Computed values

We ran r2SCAN+rVV10 on Pm-3m ThRh3(100) on F-43m GaP(110) (remark: this method failed a lab check: work of separation) and found that its work of separation is 4.00 J/m². We ran r2SCAN+rVV10 on I4$_1$/amd Zr$_9$S$_2$(110) grown on Fm$\bar{3}$m NiSi$_2$(110) and found that its work of separation is 3.77 J/m², its shortest distance across is 2.55 Å and its contact potential is -1.29 eV. When I4/mmm TaNi$_2$(112) grown on P$\bar{4}$m2 HgCdTe$_2$(001) [zincblende (100)] is calculated with r2SCAN+rVV10 (remark: this method failed a lab check: work of separation), the work of separation is 1.98 J/m². When F$\bar{4}$3m GaAs(110) grown on P4/nmm LaCuOS(102) is calculated with r2SCAN+rVV10, the work of separation is 0.89 J/m², the shortest distance across is 1.93 Å and the interface dipole is 1.14 eV.